DFT results

## Al₇Cu₆Ni (space group No. 10)
DFT-r2SCAN results
remark: doubtful
electronic DOS in a window of about ±0.4 eV centered on the Fermi energy: 0.212 states/eV per atom

## Si₅C (space group No. 10), (001)-plane biaxial strain: -2.25%
revTPSS results
electronic DOS in a window of about ±0.4 eV centered on the Fermi energy: 0.128 states/eV per atom

## Li14MnCuO9 (space group P3), +2% biaxial strain in the (0001) plane
DFT-PBEsol results
electronic DOS in a window of about ±0.4 eV centered on the Fermi energy: 0.392 states/eV per atom
spin polarization near E_F: 53.00 %
largest local spin magnetic moment μ_spin: 3.250 μ_B
strain energy: 2.996 meV/atom
mean in-plane stress σ_∥ (positive = tensile): 2.784 GPa

## TiCoRhSi (space group Cmmm), +1% biaxial strain in the (001) plane
r²SCAN-L results
electronic DOS in a window of about ±0.4 eV centered on the Fermi energy: 0.638 states/eV per atom

## MoNbTi₂S₈ (space group No. 25), uniaxial [100] strain of -1%
optB88-vdW results
electronic DOS in a window of about ±0.4 eV centered on the Fermi energy: 0.488 states/eV per atom

## dinickel phosphide (Ni₂P) (space group No. 140)
SCAN results
electronic DOS in a window of about ±0.4 eV centered on the Fermi energy: 0.559 states/eV per atom

## SnIn₅Ru₆ (space group No. 65)
DFT-PBEsol results
electronic DOS in a window of about ±0.4 eV centered on the Fermi energy: 0.975 states/eV per atom

## RuV₁₀ (space group No. 12)
DFT-PBEsol results
electronic DOS in a window of about ±0.4 eV centered on the Fermi energy: 1.272 states/eV per atom